Simulation summary

We ran HSE12s on the (110) surface of Zr4Co (space group Ibam) (10.9 Å film) (remark: doubtful: it includes the strain energy of another functional's geometry) and found that its surface energy is 1.3 J/m2. We ran PET-MAD-S 1.6 (machine-learned potential) on the (11-20) surface of Ta4SnC2P (space group P-6m2) (8.1 Å film) and found that its surface energy is 2.4 J/m2.